Computed values

When the reaction Cl(g) → Cl(surface) on initially unpassivated ZrN(100) with chlorine adsorbed to an areal density of 19.1 atoms/nm² (A = 0.84 nm² per surface cell) is calculated with r2SCAN+rVV10 (remark: not checked against measurements; a rebuilt layer, which a real surface needn't reach; its electronic state is in doubt; the slab may be too thin), the mean reaction energy between zero coverage and this coverage is -3.81 eV.

We ran transition-state theory on PBEsol with r2SCAN+rVV10's prefactor on an isolated manganese adatom on the (110) surface of molybdenum subjected to 1.5% tensile biaxial strain (remark: not checked against measurements) and found that its hopping rate per path in the easiest direction at 25 °C is 1.3e+07 s⁻¹, its hopping rate per path in the easiest direction at 100 °C is 1.4e+08 s⁻¹, its hopping rate per path in the easiest direction at 250 °C is 2.2e+09 s⁻¹ and its hopping rate per path in the easiest direction at 400 °C is 1e+10 s⁻¹.

When an ordered monolayer of the alcohol C4H10O (R-OH → RO* + H*, R = butyl, H* on a surface anion) on bare monoclinic ZrO2(001) (2.48 molecules per nm², 2 per cell) is calculated with r2SCAN+rVV10 on rev-vdW-DF2 geometries (remark: this kind of calculation missed its lab check; such changes were mostly too negative; the surface may rebuild to a lower form), the change in work function after coating, taken as the vacuum-level step with band bending neglected is -0.97 eV.

When Zn-vacancy-assisted migration of Zn-site In in zinc-blende ZnS (#216) (path: the lowest for long-range travel, charge -1) is calculated with DFT (PBEsol) (remark: a rival form or path lies close; not checked against measurements), the migration volume (positive if pressure raises the barrier) is 1.6 Å³, the biaxial strain sensitivity of the activation energy for migration, (001) plane, tension positive, signed minimum over orientations is -38 meV/%, the highest slope of migration energy vs. tensile biaxial strain in the (001) plane among hop orientations is 58 meV/%, the lower limit over orientations of the slope of hopping barrier versus tensile strain, uniaxial loading along [110] is -20 meV/% and the largest (most positive) strain coefficient of the migration energy among orientations, under uniaxial tension along [110] is 49 meV/%.

We ran optB88-vdW//rev-vdW-DF2 on the reaction Ir(cod)(Cp)* → Ir(cyclo[CCH2CH2CHCHCH2CH2CH])(Cp)* + H* on Ir(211) precovered with 5.5 H per nm² (1.82 nm² cell, cod: 1,5-cyclooctadiene) (remark: the same calculation in rev-vdW-DF2 missed its lab check on clean surfaces' barriers; the barrier may be far too high, as the path may not begin at the reactant's lowest pose) and found that its apparent activation energy relative to the gas-phase reactant is -1.73 eV and its transition-state energy relative to that on the clean surface, both referenced to the gas phase is 1.10 eV.

When the fourth transition state in the aqueous cleavage of the Si-O bond of SiF3-OTi(OH)3 (a cluster model of a silicate of Ti) by HF2⁻ (3 further explicit waters, etchant at 1 mol/L, associative path; at this point: Si-O breaks) is calculated with B3LYP-D4/C-PCM, the Si–O(leaving group) distance is 3.163 Å and the magnitude of the imaginary vibrational frequency is 57 cm^-1.

When the reaction Al* + F* + SiCl4(g) → AlCl* + SiFCl3(g) at a top Al atom (originally bonded to 3 F and 3 O) on fluorinated α-Al2O3(0001), with 10.2 F per nm² (in a rebuilt form of the surface, 1.37 nm² cell) is calculated with r2SCAN+rVV10 (remark: not checked against measurements; the surface has many rebuilt forms, and lower ones may exist), the ligand uptake energy (negative = exothermic) is -0.52 eV.

When a surface Al atom (bonded to 6 Al, and to Cl of the adsorbate; 0.3 Å above the adsorbate-free surface's top heavy atom) beside the adsorbed product of the step SiCl4 → SiCl3* + Cl* on clean Al(111) surface (surface concentration Γ = 0.91 nm⁻²) is calculated with PBEsol ΔSCF on r2SCAN+rVV10 geometries (remark: its lab check passed, but had no case like this; the product may have lower forms), the binding energy of the Al 2p3/2 photoemission line (zero at the Fermi level, calibrated using one measured line) is 73.04 eV and the Al 2p3/2 core-level shift with respect to the substrate line is 0.39 eV.

We ran HISS on an O vacancy near the interface of Al2O3 on In-terminated InP(001) (5.8 Å into the amorphous Al2O3 from interface 2, the lower cation-terminated (001) face of InP against Al2O3, at a site bonded to 3 Al) (remark: one site in one model; the same calculation in HSE06 missed its lab check) and found that its ε(+1/0) − E_VBM, InP is 1.43 eV.

When gaseous Ti(NHtBu)(OMe)3 (name: (tert-butylamido)trimethoxotitanium) is calculated with ωB97X-D3(BJ), the Ti–N interatomic distance is 1.887 Å, the minimum center–ligand bond length r(Ti–O) is 1.793 Å, the maximum centre-to-ligand Ti–O distance is 1.803 Å, the N-Ti-O bond angle (min.) is 106 °, the θ_max(N–Ti–O) is 113 ° and the smallest oxygen–titanium–oxygen angle is 106 °.

We ran r2SCAN+rVV10//rev-vdW-DF2 on CH3CH2I* → CH3CHI* + H* on Rh(111) precovered with 9.9 F/nm² (lateral cell area: 1.01 nm²) (remark: the same calculation in rev-vdW-DF2 missed its lab check on clean surfaces' barriers; the slab's lower magnetic state isn't used; the clean surface's value is doubtful) and found that its transition-state energy relative to that on the clean surface, both referenced to the gas phase is 0.22 eV.

We ran G0W0@ωB97X-D3(BJ)//ωB97X-D3(BJ) on gaseous WO(OMe) (name: methoxooxotungsten) (remark: not checked against measurements) and found that its negative of the energy of occupied level 1 relative to vacuum, counted from the highest, degenerate levels grouped is 8.6 eV, its negative of the energy of occupied level 2 relative to vacuum, counted from the highest, degenerate levels grouped is 8.7 eV, its negative of the energy of occupied level 3 relative to vacuum, counted from the highest, degenerate levels grouped is 9.0 eV, its negative of the energy of occupied level 4 relative to vacuum, counted from the highest, degenerate levels grouped is 11.4 eV, its negative of the energy of occupied level 5 relative to vacuum, counted from the highest, degenerate levels grouped is 11.8 eV and its negative of the energy of occupied level 6 relative to vacuum, counted from the highest, degenerate levels grouped is 12.1 eV.

We ran RPBE ΔSCF on r2SCAN+rVV10 geometries on a Cl atom (bonded to Ta, and to W of the surface; one of 2 alike) of intact adsorbed TaCl5 on clean W(110) surface (surface concentration Γ = 0.88 nm⁻²) (remark: its lab check passed, but had no case like this; partly dissociated, with a bond stretched by over 18%; at best metastable, as a reacted form is lower) and found that its binding energy of the Cl 2p3/2 photoemission line (zero at the Fermi level, calibrated using one measured line) is 199.26 eV.

When a free-standing (100) film of 6 cation layers cut from polar orthorhombic (Pca21) HfO2 (polar axis c, 1×2 cell, bare, doped with 1 Ba for Hf and 1 O vacancy per 51 Å² cell, dopants in the outermost cation layer) is calculated with r2SCAN+rVV10 (remark: not checked against measurements; the doped film is only metastable; the k-mesh can miss a band edge), the dopant-side surface ionization potential is 5.72 eV, the ionization potential on the side away from the dopants is 7.67 eV, the electron affinity χ on the dopant side is 2.09 eV, the E_vac − E_CBM at the far surface is 4.04 eV and the calculated band-gap energy (counting any surface states) is 3.63 eV.

When the complex formed by a Si-on-Ga substitution and the Ga vacancy (SiGa–VGa) in zinc-blende GaP (lowest-energy configuration for each charge state) is calculated with HSE06 hybrid DFT (remark: not checked against measurements), the variation in defect formation energy with Fermi level at the top of the valence band, charge state -1, isotropic volume change of -1.5% is -137 meV, the variation in defect formation energy with Fermi level at the top of the valence band, charge state -1, isotropic volume change of +1.5% is 114 meV, the change in defect formation energy at +2% biaxial strain in the (001) plane, most favorable orientation, charge state -1, Fermi level at the VBM is -34 meV, the change in defect formation energy at -1% strain under uniaxial stress along [110] for charge state -1, most favorable orientation, Fermi level at the VBM is -150 meV and the change in defect formation energy at +1% strain under uniaxial stress along [110] for charge state -1, most favorable orientation, Fermi level at the VBM is -24 meV.

When the complex formed by a P-on-Si substitution and the H interstitial (P_Si–H_i) in ZrSiO4 (#141) (charge -1, spin 1/2, about C1 symmetry, nucleus: Si with 4 O at 1.62 to 1.63 Å, 3.01 Å from the atom with the most spin) is calculated with HSE06 hybrid DFT (remark: this charge is never the stable one), the N↑ − N↓ in the atom's Voronoi cell is 0.000 electrons.

We ran r2SCAN molecular dynamics on the recoil ejection of H from the surface of HF-modified H:Si(100)-(2×1) (5.1 added HF/nm², originally one H per dimer atom) (1.18 nm² slab at 0 K, outermost H with 1 bond to substrate Si, launched at 4.345 eV along the outward normal, single run) and found that its height gained by the hydrogen atom after 1.93 fs is 0.54 Å, its height gained by the hydrogen atom after 4.25 fs is 1.06 Å, its height gained by the hydrogen atom after 7.39 fs is 1.55 Å, its height gained by the hydrogen atom after 12.28 fs is 2.07 Å and its height gained by the hydrogen atom after 18.38 fs is 2.54 Å.

We ran CCSD(T)//ωB97X-D3(BJ) on the gas-phase ion-pair formation e⁻ + HfF4(AsH3) → HfF4⁻ + AsH3⁺ + e⁻ (remark: not checked against measurements) and found that its thermochemical threshold E_th(0 K) is 9.59 eV.

We ran ωB97M-V//ωB97X-D3(BJ) on the gas-phase protolysis TiCpCl3 + N2H4 → Ti(NH2NH)CpCl2 + HCl (remark: this method missed its lab check on activation energies; one step's saddle wasn't found in DFT) and found that its enthalpy change at 298 K from the separated reactants to the singlet activated complex of step 1 of 2 is 1.9 kJ/mol.

We ran r2SCAN meta-GGA on wz-ZnO with a cation-site Ca concentration of 25% ((0001) film, ε_xx = ε_yy = +1%, single SQS cell (Zn36Ca12O48), lowest unconstrained switching pathway found, 48 f.u. switched) (remark: not checked against measurements) and found that its energy barrier for polarization reversal is 39.7 meV per formula unit.

When TaCl5 adsorbed on H-terminated 4H-SiC(0001), with one H on each top Si atom (molecular adsorption, coverage 1.02 nm⁻²) is calculated with rev-vdW-DF2//r2SCAN+rVV10 (remark: not checked against measurements), the binding energy to the surface (negative if bound) is -0.32 eV.

We ran r2SCAN meta-GGA on an O atom (bonded to 3 In; 3.93 Å from the defect) at interstitial H (charge -1; as H on metal; nearest metals In at 1.8 Å, In at 2.0 Å, In at 2.1 Å, Ga at 3.2 Å and In at 3.5 Å) in a-InGaO (In:Ga = 2:1) (remark: not checked against measurements; a learned potential made the glass; usually not the lowest form at this charge; without the cell's charged background, about 0.2 eV higher per unit of positive charge; with the core hole its sign may differ) and found that its ΔE_B(O 1s, initial state) with respect to the pristine-film O average is -0.67 eV and its initial-state O 1s core-level shift (CLS) from the same atom's binding energy in the pristine structure is -0.28 eV.

When S on O's site next to interstitial Na in α-quartz SiO2 (P3221) (charge 0, spin 1/2, about C1 symmetry, nucleus: O with 2 Si at 1.59 to 1.69 Å, 1.69 Å from the atom with the most spin) is calculated with HSE06 hybrid DFT, the ¹⁷O principal hyperfine coupling constant (smallest in magnitude) is -143 MHz, the ¹⁷O A-tensor eigenvalue of intermediate magnitude is -144 MHz, the ¹⁷O HFC principal value A_ii (greatest in magnitude) is -179 MHz and the core-polarisation term of the isotropic ¹⁷O HFCC is 6.60 MHz.

We ran r2SCAN on HSE06 geometries on an Y-on-La substitution (YLa) in hexagonal La2O3 (#164) (charge state +1, total spin 1/2, approximate point group C1) and found that its net spin magnetization summed over all La sites is -0.02 electrons, its net spin magnetization summed over all O sites is 1.03 electrons and its net spin magnetization summed over all Y sites is -0.01 electrons.

We ran PW6B95-D3(BJ)//ωB97X-D3(BJ) on the product complex for the gas-phase protonolysis reaction ScCl3 + HBr → ScBrCl2 + HCl (S = 0) (remark: not checked against measurements) and found that its enthalpy minus the summed enthalpies of the isolated reactants, all at 298 K is -57.5 kJ/mol.

We ran HSE06 hybrid DFT on the complex formed by a N-on-As substitution and a Sn-on-Ga substitution (NAs–SnGa) in zinc-blende GaAs (#216) (charge 0, spin 1/2, about C3v symmetry, nucleus: Ga with 1 N at 2.03 Å and 3 As at 2.47 to 2.52 Å, 2.03 Å from the atom with the most spin, mean of 3 alike) (remark: the isotropic part lacks core polarization) and found that its A_iso(⁶⁹Ga) is 30.0 MHz and its anisotropic part (A∥ − a_iso)/2 of the ⁶⁹Ga hyperfine interaction is 3.54 MHz.

We ran r2SCAN ΔSCF on r2SCAN+rVV10 geometries on a surface Hf atom (bonded to 6 O, and to C of the adsorbate; 1.2 Å below the adsorbate-free surface's top heavy atom) beside intact adsorbed CO on bare monoclinic HfO2(001) (coverage 0.95 per nm²) (remark: its lab check passed, but had no case like this; the surface is metastable, as it has a lower form; a bond of the surface opens; less sure for a transition metal in a compound) and found that its Hf 4f7/2 core-level shift with respect to the substrate line is -0.25 eV, its initial-state component of the Hf 4f7/2 binding energy shift with respect to the substrate line is -0.37 eV and its screening component of the substrate-referenced hafnium 4f7/2 binding-energy shift is 0.12 eV.

We ran r2SCAN-D4//ωB97X-D3(BJ) on the SiCl2(CH3)2···Al(CH3)2Cl product complex formed by gas-phase ligand exchange between SiCl3CH3 and Al(CH3)3 (S = 0) (remark: not checked against measurements) and found that its enthalpy minus the summed enthalpies of the isolated reactants, all at 298 K is -130.3 kJ/mol.

When the reaction HF(g) → F(surface) + 1/2 H2(g) on rearranged form of bare C54-TiSi2(001), after adsorbing 23.0 F per nm² (1.57 nm² cell) is calculated with r2SCAN+rVV10 (remark: not checked against measurements; a rebuilt layer, which a real surface needn't reach; r2SCAN+rVV10's magnetism here may be an artefact), the mean reaction energy between zero coverage and this coverage is -1.50 eV.

We ran HSE06//r2SCAN+rVV10 on Si0.5Ge0.5(100) p(2×2) buckled-dimer surface with 19.6 O atoms nm⁻² adsorbed on the initially clean surface (A = 1.23 nm² per surface cell) (remark: a rebuilt layer, which a real surface needn't reach; one random arrangement of the alloy; r2SCAN+rVV10 missed its lab check on level shifts) and found that its highest occupied energy level in the top half of the slab with respect to vacuum is -5.18 eV and its lowest empty level of the top half of the slab, measured from vacuum is -4.35 eV.

We ran r2SCAN meta-GGA on a Ga atom (bonded to 4 O; 3.31 Å from the defect) at an O vacancy (charge 0; the missing O was bonded to 1 Ga and 3 Zn; nearest metals Zn at 1.6 Å, Zn at 1.6 Å, Zn at 1.9 Å, Ga at 2.2 Å and Ga at 3.2 Å) in a-GaZnO (Ga:Zn = 1:1) (remark: such values missed their lab check; a learned potential made the glass) and found that its C_Q (e²qQ/h) of ⁷¹Ga is -7.2 MHz and its quadrupolar asymmetry parameter η_Q is 0.44.

When the aqueous conversion of [Cu(NH3)5(H2O)]³⁺ (octahedral, triplet) to [Cu(NH3)5(H2O)]³⁺ (octahedral, singlet) is calculated with r2SCAN-D4/SMD//B3LYP-D4 with no outer waters (remark: not checked against measurements), the ΔG°(25 °C) is 17.9 kJ/mol.